DFT results

N_O in amorphous In-Ga-Zn-O (In:Ga:Zn = 2:2:1), site: O, original bonds: O–Ga 1.82 Å, O–Ga 1.86 Å, O–Zn 1.95 Å; HSE06 (remark: a learned potential made the glass; not checked against measurements, and a related check on crystals missed; a single hole may be bound too weakly; one site in one model); E_CBM - E(+1/0): 0.95 eV; E_CBM - E(0/-1): 0.11 eV; E(+1/0) - E_VBM: 1.52 eV; E(0/-1) - E_VBM: 2.36 eV
self-trapped hole center in the peroxide configuration (q = +2) in amorphous In-Ga-Zn oxide (2:1:3 cation ratio), on atoms within a few Å of an O site at the top of the valence band, originally bonded to Ga at 1.98 Å, Zn at 2.02 Å, In at 2.22 Å, In at 2.30 Å; r2SCAN (remark: a learned potential made the glass; not checked against measurements, and a related check on crystals missed; one site in one model; the holes would rather be in the valence band); E_CBM - E(+2/0): 1.52 eV; E(+2/0) - E_VBM: -0.42 eV
O-site N in amorphous In-Zn mixed oxide ([In]:[Zn] = 2:1), at an O site with original bond lengths of 2.09, 2.22 and 2.25 Å (In–O) and 2.47 Å (Zn–O); HSE06 (remark: a learned potential made the glass; not checked against measurements, and a related check on crystals missed; a single hole may be bound too weakly; one site in one model); E_CBM - E(+1/0): -1.07 eV; E(+1/0) - E_VBM: 2.94 eV
F on O's site in amorphous InGaZnO4 of low density (5.53 g/cm³), at an O site originally bonded to Zn at 1.84 Å, Zn at 1.87 Å, In at 2.11 Å; HSE06 (remark: a learned potential made the glass; not checked against measurements; one site in one model; may include the glass's own relaxation; the ion has left its site, so it's more like an interstitial near a neutral vacancy; includes a lasting rearrangement of the glass); E_CBM - E(+1/-1): -0.60 eV
an O vacancy holding one H in amorphous In-Ga-Zn oxide (In:Ga:Zn = 2:3:1), mean over sites; HSE06 (remark: a learned potential made the glass; not checked against measurements; the RPA puts such levels lower in energy; some of its traps are shallow in r2SCAN, and may ionise in a larger cell); E_CBM - E(+1/-1): -0.59 eV; EC − ε(+1/-1) after any downhill hop in each charge state: -0.67 eV
interstitial H in amorphous In-Ga-Zn oxide (In:Ga:Zn = 4:2:3), 168-atom sample no. 5; r2SCAN (remark: a learned potential made the glass; not checked against measurements; the RPA puts such levels lower in energy; the trap may ionise in a larger cell); trap depth below EC of the (+1/-1) level, with the energetically preferred site taken for each charge: -1.04 eV
O vacancy occupied by two H in amorphous Ga-Zn oxide with Ga:Zn = 5:1, mean of the values at the individual sites; HSE06 (remark: a learned potential made the glass; not checked against measurements; the RPA puts such levels lower in energy); E_CBM - E(+2/0): 0.12 eV; EC − ε(+2/0) after any downhill hop in each charge state: 0.26 eV
an O vacancy in amorphous In-Ga-Zn oxide (In:Ga:Zn = 10:1:1), mean over 4 sites with 2 In + 1 Ga around the O site; HSE06 (remark: a learned potential made the glass; not checked against measurements; the RPA puts such levels lower in energy; leaves out sites that trap nothing; some of its traps are shallow in r2SCAN, and may ionise in a larger cell); E_CBM - E(+2/0): -0.72 eV; EC − ε(+2/0) after any downhill hop in each charge state: -0.91 eV; +2/0 charge transition level below the conduction-band edge, without any site change between charge states: -0.24 eV